Simulation summary

Compound; Case; Theory; Remark; Equilibrium defect charge for any Fermi-level position in the band gap of 4H-SiC [e]
a C dangling bond (backed by three Si) with added F near the interface of SiO2 on the polar faces of 4H-SiC (model 2); 1.0 Å into the 4H-SiC from interface 2, the C face, (000-1), of 4H-SiC against SiO2; HISS; "one site in one model; shallow levels aren't counted; a lower structure may be missing"; 0.00